DFT results

[DFT-PBE] LiGdSn [F-43m, no. 216]: maximum magnetic moment on an individual atom = 6.96 μ_B, net magnetization = 0.00 T, magnitude of the spin polarization at the Fermi level = 0.0 %, energy change from FM to the most stable non-FM ordering = -3 meV per magnetic atom
[r2SCAN+rVV10] Ta3MoS2 [P4mm, no. 99]: volumetric mass density = 11.68 g/cm³, E_hull (compound itself excluded from the hull) = 100 meV atom⁻¹, cohesive energy (E_coh) = 6.87 eV atom⁻¹, DOS at E_F = 0.54 per eV per atom